Calculated properties

r²SCAN predicts that IrPt2Fe in Pmmm (remark: not the ground state; doubtful) has a Voigt–Reuss–Hill shear modulus of 91.48 GPa, a Hill Young's modulus EH of 245.4 GPa, a VRH Poisson's ratio of 0.341, a longitudinal wave velocity of the polycrystalline aggregate of 4.550 km s⁻¹, an aggregate shear-wave velocity VS of 2.234 km s⁻¹ and a Debye temperature from elastic constants of 306.6 K.
LDA gives hexagonal BaAg₂Al₃ in P6/mmm an electronic DOS in a window of about ±0.2 eV centered on the Fermi energy of 0.356 states/eV per atom.
GGA-PBEsol gives monoclinic aluminum orthoniobate a Voigt–Reuss–Hill shear modulus of 78.29 GPa, a Hill Young's modulus EH of 206.1 GPa, a VRH Poisson's ratio of 0.316, a longitudinal wave velocity of the polycrystalline aggregate of 8.196 km s⁻¹ and an aggregate shear-wave velocity VS of 4.251 km s⁻¹.
r²SCAN gives Ga6N5As in P31m (remark: without LO-TO splitting) an ω_max(Γ) of 656 1/cm.